Within DFT-HSE06, Sr₂ScO₃Cl (P4/nmm) is found to have a V/N of 16.9 Å³/atom.